First-principles data

Within LAK on r2SCAN geometries, an O atom (bonded to 2 Ga and 1 Zn; 2.68 Å from the defect) at an O vacancy (charge +2; the missing O was bonded to 2 Ga and 1 Zn; nearest metals Ga at 1.6 Å, Zn at 1.9 Å, Zn at 2.5 Å, Ga at 2.8 Å and Zn at 3.1 Å) in amorphous InGaZnO4 (remark: such values missed their lab check; a learned potential made the glass; includes a lasting rearrangement of the glass) is found to have a quadrupole coupling C_Q of ¹⁷O of 4.32 MHz.